{"formula": "trigonal Ta2NbC3", "sg": "P-3m1", "case": "(10-10) surface plane, slab thickness = 10.9 Å", "xc": "MS1", "average DOS within approximately ±0.2 eV of the Fermi level [states/eV per atom]": 0.368}
{"formula": "rhombohedral Ta2Nb2MoSe10", "sg": "R3m", "case": "neutral Ta vacancy (site 2 of 2), supercell size: 45 atoms", "xc": "vdW-DF", "average DOS within approximately ±0.4 eV of the Fermi level [states/eV per atom]": 0.580}
{"formula": "tetragonal RhAl8", "sg": "I4/mmm", "case": "(101) surface plane, slab thickness = 10.7 Å", "xc": "r²SCAN+SOC", "work function [eV]": 4.3}
{"formula": "monoclinic Co4Ni5Cu", "sg": "Cm", "xc": "DFT (r2SCAN)", "cell volume per atom [Å3/atom]": 11}
{"formula": "Zr6FeCo5", "sg": "Cmmm", "xc": "DFT (PBEsol)", "average DOS within approximately ±0.4 eV of the Fermi level [states/eV per atom]": 0.923, "spin polarisation of the electronic states near the Fermi level [%]": 7.30, "shear modulus (VRH average) [GPa]": 46.07, "modulus of elasticity (Hill average) [GPa]": 125.1, "maximum site-projected spin moment [μ_B]": 0.894, "polycrystalline Poisson's ratio ν (Hill average)": 0.357}
{"formula": "monoclinic BaSrGa2F10", "sg": "C2", "xc": "DFT (PBEsol)", "E_f [eV atom⁻¹]": -3.2}
{"formula": "tetragonal Rh2CoSn", "sg": "I4/mmm", "case": "(100) surface plane, slab thickness = 6.0 Å", "xc": "DFT (PBEsol)", "magnetic moment [μB/atom]": 0.6}
{"formula": "AgAlO2", "case": "(100) film, about 11 Å thick, with Cu for the outermost Ag", "xc": "hybrid DFT (HSE06)", "calculated E_g^dir [eV]": 1.813}